Simulation summary

[DFT (r2SCAN)] Li2Mg2NiIrSn2 (P-4m2), 193Ir Mössbauer spectrum: quadrupolar splitting for Ir = 0.05 mm/s
[DFT (r2SCAN)] Ti2VIr (P4/mmm), 193Ir Mössbauer spectrum: quadrupolar splitting for Ir = -3.05 mm/s, V_zz at the Ir nucleus = -19.8 ×10²¹ V/m², η_Q(Ir) = 0.00
[DFT (r2SCAN)] Y3Cu4Au2 (C2/m), 197Au Mössbauer spectrum: quadrupolar splitting for Au = 3.32 mm/s, V_zz at the Au nucleus = 31.1 ×10²¹ V/m², η_Q(Au) = 0.20
[DFT (r2SCAN)] orthorhombic Cr2MnIrN (Pmm2), 193Ir Mössbauer parameters: quadrupolar splitting for Ir = 0.65 mm/s, V_zz at the Ir nucleus = 4.10 ×10²¹ V/m², η_Q(Ir) = 0.44